DFT results

1. Gd₂BaSe₆ (No. 71): HSE06 calculated least direct gap 1.03 eV
2. Sn₂Ag₃Te₄ (No. 15): r2SCAN+rVV10 shear modulus 13 GPa, Young's modulus 36 GPa
3. Ir₂Mn₂Ca₃O₁₂ (No. 1): r²SCAN shear modulus 88 GPa, Young's modulus 225 GPa
4. L12-ordered CuPt₃, H interstitial: r²SCAN binding energy of one added H atom -0.51 eV, volume that one added H atom takes up 4.1 Å³, change of the cell's net moment with one H atom added 0.00 μB
5. LiHgAsO4 (Pnma): r²SCAN volume 13.0 Å³/atom
6. Ba8Ta7O24 (P-3m1): r²SCAN density 8.29 g/cm³, energy above competing phases 13 meV/atom, cohesive energy 6.85 eV/atom, states at Fermi level 0.11 per eV per atom
7. WPb₂O₅ (No. 12): r2SCAN+rVV10 shear modulus 19 GPa, Young's modulus 49 GPa
8. ZrKS₂F (No. 11): the study of doping limits (r2SCAN, against HSE06's band edges) n-type doping limit below the conduction-band bottom -0.41 eV, p-type doping limit above the valence-band top 0.73 eV